1. amorphous Si3N4 with 4.3 F and 4.3 NH per nm², F atom (in F5W; bonded to W; one of 5 alike) of reacted WF6 (split into F5W (on N) and F (on Si)), coverage 0.86 per nm²: HSE06 ΔSCF on r2SCAN+rVV10 geometries (remark: not checked against measurements; one small patch, and a learned potential made the glass; the surface is metastable, as it has a lower form; other products may be lower; less sure, as electrons probably drifted into a level that the hole pulls down) core-level F 1s binding-energy shift (relative to F bonded to W in gaseous WF6) -2.70 eV
2. indium monophosphide (space group F-43m), ordered alloy with Mn on 1 of 8 In sites, neutral In7MnP8 cell of symmetry F-43m, in tension along [111], other stresses relaxed: r2SCAN transverse strain (perpendicular to the load and to [1-10], at 1% tensile strain) -0.3 %, transverse strain (perpendicular to the load and to [1-10], at 2.5% tensile strain) -0.6 %, transverse strain (perpendicular to the load and to [1-10], at 5% tensile strain) -1.2 %, transverse strain (perpendicular to the load and to [1-10], at 7.5% tensile strain) -1.8 %, transverse strain (perpendicular to the load and to [1-10], at 10% tensile strain) -2.2 %, transverse strain (perpendicular to the load and to [1-10], at 12.5% tensile strain) -2.5 %
3. one Cl2 molecule on free-standing monolayer 1H-MoS2 with a vacancy of one Mo and all its six S neighbours: HSE06-D3(BJ) on r2SCAN+rVV10 geometries (remark: r2SCAN+rVV10 missed its lab check on the few such cases measured; the empty opening is metastable; one such state, which may not be the lowest) energy relative to the free gas (dissociated and chemisorbed) -7.10 eV
4. reaction RhCp(CO)2* → Rh(CO)2* + (Cp)* on Rh(111) precovered with 5.7 CO per nm², 1.57 nm² cell: harmonic transition-state theory on RPBE//rev-vdW-DF2 (remark: DFT didn't follow the whole path; may be too fast, as any rise to the separated fragments isn't counted) log10 of the forward rate constant in s⁻¹ (200 °C) 3.6, log10 of the forward rate constant in s⁻¹ (300 °C) 5.2, log10 of the forward rate constant in s⁻¹ (400 °C) 6.4, log10 of the reaction probability per collision from the gas (300 °C, if the layer doesn't block it) -4.4
5. first intermediate in the aqueous cleavage of the Si-O bond of Si(CH3)(OH)2-OSi(OH)3 (a cluster model of a low-k organosilicate) by H2F3⁻, 3 further explicit waters, etchant at 1 mol/L, associative path; at this point: adduct: B3LYP-D4/C-PCM Si-O distance (bond to the leaving group) 1.690 Å, Si-F distance (new bond) 1.747 Å, angle between the new bond and the bond to the leaving group 91 degrees
6. pristine GaAs(110), C atom (bonded to H and 2 C; C-C 1.38 to 1.43 Å) of intact adsorbed Pt(MeCp)Me3, coverage 0.74 per nm²: r2SCAN ΔSCF on r2SCAN+rVV10 geometries (remark: not checked against measurements; partly dissociated, with a bond stretched by over 18%) core-level C 1s binding-energy shift (relative to C bonded to H, 2 C and Pt in gaseous Pt(MeCp)Me3, 1.41, 1.43 and 2.33 Å from its heavy neighbours) -1.23 eV, initial-state part of the C 1s shift (relative to C bonded to H, 2 C and Pt in gaseous Pt(MeCp)Me3, 1.41, 1.43 and 2.33 Å from its heavy neighbours) 0.36 eV, final-state (screening) part of the C 1s shift (relative to C bonded to H, 2 C and Pt in gaseous Pt(MeCp)Me3, 1.41, 1.43 and 2.33 Å from its heavy neighbours) -1.59 eV
7. SiH3(NMe2) adsorbed on α-quartz SiO2(0001) with 9.7 F per nm², coverage 0.70 per nm², intact: r2SCAN+rVV10 (remark: not checked against measurements) adsorption energy (negative if bound) -0.34 eV
8. a single Co adatom on two layers of pseudomorphic Ni on Cu(111): r2SCAN+rVV10 (remark: this method missed its lab check on metal adatoms; the added element's arrangement is assumed) adsorption energy from the free atom (negative if bound) -3.632 eV
9. bare Mo(110), band of the bend of CH bonded to two C and Mo (the lower in wavenumber of 2 such; one mode per cell) at the reacting site before the step C5H5* → C5H4* + H* (earlier: Cp is adsorbed alone), 1.1 nm² cell: PBEsol (remark: such values missed their lab check in r2SCAN+rVV10) harmonic wavenumber 647 cm-1
10. fluorinated monoclinic HfO2(-111), with 18.3 F per nm², reaction Hf(PEt3)* + 4 F* → Hf vacancy + HfF4(PEt3)(g) at a top Hf atom (originally bonded to 6 F; already out on the surface, 6.3 Å from its lattice site), in a rebuilt form of the surface, 1.31 nm² cell: ωB97M-V//r2SCAN+rVV10 (remark: not checked against measurements; the surface has many rebuilt forms, and lower ones may exist; the surface is metastable, as it has a lower form) desorption energy of the etch product 3.67 eV
11. bare Ir(111), ordered monolayer of the carboxylic acid C12H22O2 (R-COOH → RCOO* + ½ H2, R = undec-10-enyl): rev-vdW-DF2 (remark: not checked against measurements; a thicker slab probably binds a little more strongly; a small difference, which magnifies errors) reaction energy per added molecule (on going from 3.93 to 4.49 per nm², negative if favourable) -1.8 eV, reaction energy per added molecule (on going from 4.49 to 5.24 per nm², negative if favourable) -1.2 eV
12. gaseous BCpCl2, name: dichloro(cyclopentadienyl)borane: binary-encounter-Bethe (BEB) theory on G0W0 levels//ωB97X-D3(BJ) (remark: not checked against measurements) electron energy at the peak of the ionization cross section 71 eV